| Formula | Symmetry | System | experiment | Method | Remark | Result |
|---|---|---|---|---|---|---|
| OsRhPtNi | Pmmm | +2.4% biaxial strain in the (010) plane | - | DFT-r2SCAN | - | N(E) within ~0.2 eV of E_F 1.479 states/eV per atom; mean Fermi velocity ⟨v_F⟩ 2.996 10⁵ m/s; energy relative to the unstrained structure 20.53 meV per atom; mean in-plane stress (negative in compression) 9.605 GPa |
| hexagonal ZnO | P6₃mc | - | ZnO (wurtzite, P63mc): electron mass 0.27 m_e | DFT-HSE06 | - | electron band mass 0.24 m_0 |
| NaSr4Ta3O12 | Im-3m | - | - | r2SCAN+rVV10 | doubtful | m_h* (harmonic average over directions) 2.736 m_0 |
| trigonal ordered Ga₀.₈₇₅Al₀.₁₂₅Te₀.₁₂₅Se₀.₈₇₅ | P3m1 | [1-100] axis strained uniaxially by -0.5% | - | HSE06+D3 | - | volume 25.8 Å3/atom |
| B20 AlPt | - | - | - | DFT-PBEsol | - | Poisson's ratio ν_H in the Hill approximation 0.324; longitudinal sound velocity v_l (polycrystalline) 4.928 km s⁻¹; speed of sound (shear waves, polycrystal) 2.514 km s⁻¹; elastic Debye temperature θ_D 344.6 K |
| hexagonal diamond Sn | P6₃/mmc | - | Sn (β (white, tetragonal), I41/amd): density 7.298 g/cm³ | DFT-r2SCAN | - | crystal density 5.577 g/cm³; average nearest-neighbor distance 2.839 Å; lattice constant a 4.628 Å; unit-cell edge length c 7.622 Å; average of the 4 shortest interatomic distances from the Sn site 2.842 Å |
| monoclinic Ga₆Zn₆Mn | C2/m | - | - | DFT-r2SCAN | - | heat of formation 0.03 eV per atom |
| tetragonal Ga₂Hg₂Sr | P4/nmm | constrained to the SrAu₂Ga₂ lattice | - | DFT-r2SCAN | - | calculated band-gap energy 0.00 eV |